Calculated properties

TaNiOs (Pnma, no. 62), (013)-oriented surface, no spin / DFT (r2SCAN) / specific surface energy 2.70 J m⁻²
Cu(CO)(HF)(BF$_{4}$) (P2$_{1}$/m, no. 11), (11-1)-oriented surface / r²SCAN+U+rVV10 / specific surface energy 0.14 J m⁻²
In$_{6}$SnO$_{7}$(OH)$_{7}$ (P1, no. 1) / DFT (r2SCAN) / signed distance to the hull of all other phases (positive above) 31 meV per atom
DySF (P4/nmm, no. 129), start: r²SCAN / G₀W₀@r²SCAN (remark: 4f levels left out) / smallest direct quasiparticle gap from G0W0 on top of r2SCAN 2.88 eV / smallest vertical gap minus band gap by single-shot GW on r2SCAN orbitals 0.00 eV
SrMg$_{3}$SnN$_{4}$ (P4$_{2}$/m, no. 84) / r²SCANh / heat of formation -0.77 eV per atom
KNiH3 (Pm-3m) / DFT (r2SCAN) / density ρ 3.43 g/cc / signed distance to the hull of all other phases (positive above) 160 meV per atom / E$_{coh}$ 2.61 eV per atom
Sc$_{2}$SnS$_{4}$ (Fd-3m, no. 227), start: r²SCAN, carriers: holes / G₀W₀@r²SCAN, with spin-orbit coupling where it matters, at 300 K / valence-band density of states mass from G₀W₀ 4.92 m_e
Cu3Au-type MnNi$_{3}$ / DFT (r2SCAN) / modulus of rigidity 100 GPa / E-modulus 254 GPa